Q³ α-cristobalite SiO$_{2}$(101) surface (4.9 SiOH nm⁻²), band of the Si-O stretch of O bonded to Hf and Si (mixed with the Hf-O stretch of O bonded to Hf and Si; one mode per cell) at the reacting site after the step O-HfI3* + H → O-HfI2* + HI (earlier: HfI4 binds at O-H and loses I as HI), slab model with a cell area of 1.6 nm²; r2SCAN+rVV10 (remark: such values missed their lab check in r2SCAN+rVV10; the product may have lower forms); harmonic wavenumber 1028 cm-1; harmonic wavenumber with D in place of H 1031 cm-1